Simulation summary

fluorinated monoclinic HfO2(001) with 7.6 × 10¹⁴ bridging F atoms/cm², surface Hf atom (bonded to 4 O and 2 F, and to O of the adsorbate; 1.0 Å below the adsorbate-free surface's top heavy atom) beside intact adsorbed HCOOH, coverage = 0.95/nm2 by r²SCAN on r²SCAN+rVV10 geometries (remark: one of several forms of this termination; the surface is metastable, as it has a lower form) => Bader charge of Hf (ground state) 2.70 e, Bader charge of Hf (with the core hole, counting its charge) 2.87 e